Calculated properties

Formula	Symmetry	Case	Theory	Remark	Result
strontium dibromide (SrBr2)	Pnma	(101) slab	r²SCAN	-	surface energy σ 0.16 J m⁻²
Sn4C	I41/a	-	r²SCAN	-	computed band-gap energy 0.00 eV
MnCa2BaPHF4	R3m	(01-18) slab	r²SCAN	-	surface energy σ 0.72 J m⁻²
Cd3SnP2S2	I-42d	-	r2SCAN+rVV10	-	cell volume per atom 25.1 Å³/atom
FeCoHoCl7	C2	-	r2SCAN+U+rVV10	-	cell volume per atom 22.7 Å³/atom
InSc2Te5	C2/m	spin-restricted	r2SCAN+rVV10	-	cell volume per atom 31.0 Å³/atom
MoMn2C2	Cmcm	-	r²SCAN	-	site magnetic moment (max.) 2.92 μB; μ_0M 0.00 T; magnitude of the spin polarization at the Fermi level 0.00 %; min(E_non-FM) − E_FM -36 meV per magnetic atom
Ti4MgLiK3Te9	P3m1	-	r²SCAN	-	cell volume per atom 29.5 Å³/atom
Pt8CrW3	Fmmm	double counting: fixed, bands: r2scan, kelvin: 600	r2SCAN+DMFT at 600 K with a fixed double counting	-	relative DMFT spectral weight of the magnetic ions at the poorer gap edge (taken as 0 for no gap or a gap set by a wide band) 0.00 %
cubic aluminium nitride	F-43m	(331) slab	r2SCAN+rVV10	may be polar	surface energy σ 3.50 J m⁻²
Y6O6Te2ClF	R3m	-	r2SCAN+rVV10	-	cell volume per atom 17.8 Å³/atom
ordered Ba0.5Sr0.5Hf0.5Ti0.5O3	F-43m	-	HSE06	-	computed minimum direct band gap 4.05 eV; computed band gap with SOC 4.02 eV